First-principles data

* CoNiSi (001) in Pnma, no. 62, film 3.5 angstroms in thickness: r²SCAN magnetic moment per atom 0.7 μB per atom
* mitrofanovite Pt₃Te₄ (112̄0), film 10.0 angstroms in thickness: GGA-PBEsol density of states within about 0.2 eV of the Fermi energy 0.523 states/eV per atom